Crystal; Method; Remark; Result
hexagonal MoC(10-10)/orthorhombic Cs2P3(100) junction; r2SCAN+rVV10; this method failed a lab check: work of separation; work of separation 1.20 J/m²
rhombohedral YOF(01-12)/face-centered cubic Au(111) junction; r2SCAN+rVV10; this method missed its lab check; "static permittivity of the film's bulk crystal along the normal 12.1; electronic permittivity of the film's bulk crystal along the normal 3.31"
orthorhombic SrZrO3(010)/face-centered cubic Al(100) junction; r2SCAN+rVV10; "an idealized interface; this method failed its lab check"; "inverse interface capacitance with frozen ions -2.4 m²/F; added equivalent oxide thickness with frozen ions -0.8 Å"
β-Al1.25In0.5Ga0.25O3/β-Ga2O3 on β-Al0.5In0.25Ga1.25O3(010); a dielectric-dependent hybrid + SOC; -; "electron barrier from the first layer into the second -0.449 eV; theoretical first layer's gap 5.577 eV; theoretical second layer's gap 4.993 eV"
P63mc ZnO(10-10) on P-3m1 Li2CeN2(0001); r2SCAN+rVV10; -; "work of separation 1.50 J/m²; shortest distance across 1.82 Å; interface dipole 2.63 eV"
rock-salt NbN(100)/pyrite-type PdAs2(100) junction; r2SCAN+rVV10; -; "work of separation 1.74 J/m²; shortest distance across 2.67 Å; contact potential -1.94 eV"
Cr3Mo/amorphous SiO2 interface; r2SCAN with HSE06 band edges; "a learned potential made the glass; doubtful"; hole barrier 5.325 eV
HfO2(001) (tetragonal zirconia structure) with a Ni(001) overlayer; r2SCAN+rVV10; this method failed a lab check: a work of adhesion's change between two substrates; "work of separation 1.60 J/m²; work of adhesion (at most twice the metal's surface energy) 1.60 J/m²; contact angle 117 degrees"
hexagonal V2AlC(0001)/cubic Mo3Ga(100) junction; r2SCAN+rVV10; -; "work of separation 5.14 J/m²; shortest distance across 2.56 Å; contact potential 0.14 eV"
film of amorphous Al0.5Si0.5O1.27N0.32 on InAlAs2; dielectric-dependent PBE0; "a learned potential made the glass; this method failed its lab check"; theoretical insulator gap 6.894 eV
3C-SiC(110) covered by PtCoO2; r2SCAN with HSE06 band edges; this method failed its lab check; "electron barrier 0.23 eV; hole barrier 1.99 eV"
tetragonal TaP(001) contact on tetragonal CdZnTe2(100) [zincblende (110)]; r2SCAN+rVV10 with HSE06 band edges; this method failed a lab check: a barrier's change between two metals on one substrate; "electron barrier 0.46 eV; hole barrier 1.07 eV"
SiGe(110) covered by YS; r2SCAN; -; interface energy 0.61 J/m²
PbBi2Te4/HfS2 van der Waals heterostructure; r2SCAN+rVV10 with HSE06 band edges; this method failed a lab check: barrier for holes; hole barrier from the lower sheet into the upper -1.234 eV
trigonal HfS2(0001)/zircon-type TbAsO4(100) junction; r2SCAN+rVV10; -; "work of separation 0.34 J/m²; shortest distance across 2.93 Å; interface dipole -0.20 eV"
crystalline Ta3WN4 on amorphous HfO2 with 2 O/nm² between them; r2SCAN with HSE06 band edges; "a learned potential made the glass; doubtful"; hole barrier 3.084 eV